Computed values

| Formula | Case | Theory | Remark | Vacuum level offset ΔE$_{vac}$ (positive polar face minus negative polar face) [eV] |
|---|---|---|---|---|
| unsupported 5-cation-layer (111) slab cleaved from ferroelectric o-ZrO$_2$ (Pca21) | polar axis: c, biaxial strain: -1.5%, adsorbates: none | LDA on r2SCAN+rVV10 geometries | not checked against measurements; it may have no barrier to the lower form; only metastable | -1.81 |
| unsupported 5-cation-layer (111) slab cleaved from ferroelectric o-Hf$_{0.5}$Zr$_{0.5}$O$_2$ (Pca21) | polar axis: c, ordering: alternate Hf and Zr planes, cell area: 45 Å², adsorbed per face: 4 H$_2$O/cell, positive-to-negative face transfer: 1 H⁺/cell | PBEsol on r2SCAN+rVV10 geometries | not checked against measurements; some molecules are loosely bound and turn easily; sensitive to the arrangement of H | 0.96 |
| a free-standing (0001) film of 6 cation layers cut from wurtzite (P63mc) AlN | 2×2 cell, with 1 × (Cl⁻ added on the positive face and H⁺ added on the negative face) per 33 Å² cell, faces named by its polarization as cut | r2SCAN on r2SCAN+rVV10 geometries | not checked against measurements; the film left that phase as it relaxed, and what it became depends on the search; sensitive to the arrangement of H | 4.02 |